- triclinic gold chromium oxide (AuCrO4) (P-1, no. 2), temperature: 300, grain: 50, mass of: Au, mass: 52.0: Boltzmann equation in r2SCAN+U, with Au's mass set to 52 (remark: without scattering by spins) b-axis κ_L at 300 K (r2SCAN+U, phonon BTE, one element's mass altered) 12.31 W/mK, lattice thermal conductivity along the c axis at 300 K (BTE, r2SCAN+U, one element's mass altered) 10.66 W/mK, mean LTC at 300 K and 50 nm grain size from BTE calculations in r2SCAN with a Hubbard U correction after changing one element's atomic mass 6.17 W/mK
- MgNiP4O12 (C2/c), temperature: 300, mass of: Mg, mass: 58.7: Boltzmann equation in r2SCAN+U, with Mg's mass set to 58.7 (remark: without scattering by spins) b-axis κ_L at 300 K (r2SCAN+U, phonon BTE, one element's mass altered) 2.69 W/mK, lattice thermal conductivity along the c axis at 300 K (BTE, r2SCAN+U, one element's mass altered) 2.51 W/mK
- orthorhombic yttrium molybdenum oxide (YMoO3) (Pnma, no. 62), temperature: 300, mass of: Y, mass: 138.9: Boltzmann equation in r2SCAN+U, with Y's mass set to 138.9 (remark: without scattering by spins) b-axis κ_L at 300 K (r2SCAN+U, phonon BTE, one element's mass altered) 1.97 W/mK, lattice thermal conductivity along the c axis at 300 K (BTE, r2SCAN+U, one element's mass altered) 1.46 W/mK
- monoclinic neodymium cobalt platinum oxide (Nd2CoPtO6) (P2_1/c, no. 14), temperature: 300, grain: 50, mass of: Nd, mass: 45.0: Boltzmann equation in r2SCAN+U, with Nd's mass set to 45 (remark: without scattering by spins) b-axis κ_L at 300 K (r2SCAN+U, phonon BTE, one element's mass altered) 6.07 W/mK, lattice thermal conductivity along the c axis at 300 K (BTE, r2SCAN+U, one element's mass altered) 6.95 W/mK, mean LTC at 300 K and 50 nm grain size from BTE calculations in r2SCAN with a Hubbard U correction after changing one element's atomic mass 4.12 W/mK
- MgFeGe2O6 (C2/c), temperature: 300, mass of: Fe, mass: 180.0: Boltzmann equation in r2SCAN+U, with Fe's mass set to 180 (remark: without scattering by spins) b-axis κ_L at 300 K (r2SCAN+U, phonon BTE, one element's mass altered) 6.17 W/mK, lattice thermal conductivity along the c axis at 300 K (BTE, r2SCAN+U, one element's mass altered) 7.98 W/mK
- monoclinic platinum vanadium oxide (Pt4V2O9) (C2/c, no. 15), temperature: 300, grain: 20, mass of: Pt, mass: 58.7: Boltzmann equation in r2SCAN+U, with Pt's mass set to 58.7 (remark: without scattering by spins) b-axis κ_L at 300 K (r2SCAN+U, phonon BTE, one element's mass altered) 5.40 W/mK, lattice thermal conductivity along the c axis at 300 K (BTE, r2SCAN+U, one element's mass altered) 7.24 W/mK, mean LTC at 300 K and 20 nm grain size from BTE calculations in r2SCAN with a Hubbard U correction after changing one element's atomic mass 2.70 W/mK
- murdochite-type MnMg6O8, temperature: 300, grain: 20, mass of: Mn, mass: 24.3: Boltzmann equation in r2SCAN+U, with Mn's mass set to 24.3 (remark: without scattering by spins) b-axis κ_L at 300 K (r2SCAN+U, phonon BTE, one element's mass altered) 17.31 W/mK, lattice thermal conductivity along the c axis at 300 K (BTE, r2SCAN+U, one element's mass altered) 17.31 W/mK, mean LTC at 300 K and 20 nm grain size from BTE calculations in r2SCAN with a Hubbard U correction after changing one element's atomic mass 7.02 W/mK
- tetragonal cadmium nickel oxide (CdNi2O4) (I4_1/amd, no. 141), temperature: 300, mass of: Cd, mass: 24.3: Boltzmann equation in r2SCAN+U, with Cd's mass set to 24.3 (remark: without scattering by spins) b-axis κ_L at 300 K (r2SCAN+U, phonon BTE, one element's mass altered) 11.58 W/mK, lattice thermal conductivity along the c axis at 300 K (BTE, r2SCAN+U, one element's mass altered) 8.33 W/mK